Simulation summary

r2SCAN+rVV10 gives monoclinic Mg2SnMoSe6 in #11 a net magnetic moment of 0.00 μB per atom. r2SCAN predicts that IrSiO4 in P21 has a volume of 11.0 Å³ per atom.